Simulation summary

Q: What does r2SCAN meta-GGA give for an extra Cl atom in amorphous Ti37Al27C36 (in one cell, at the highest saddle of the easiest endless path, with nearby atoms Al 2.22, Al 2.26, Ti 2.35, Al 2.54 Å away, without zero-point energy) (remark: not checked against measurements; a site's energy may be too low, if the glass itself settled; a most stable site has a host atom moved to another place, and a lower one may have been missed; for H in metallic glasses such barriers are mostly above the measured ones; a learned potential made the glass)?
A: The Ea for diffusion is 2.40 eV.